First-principles data

1. bare monoclinic ZrO2(-111), reaction Hf(NMe2)3* → Hf(NMe2)2* + NMe2* (further dissociation; following Hf(NMe2)4 → Hf(NMe2)3* + NMe2*; the grafted Hf is bonded to three O of the surface), 1.33 nm² cell: r2SCAN+rVV10 qB(reacting Zr, TS) 2.64 e, qB(reacting O, TS) -1.32 e, qB(reacting Hf, TS) 2.53 e, qB(reacting N, TS) -1.22 e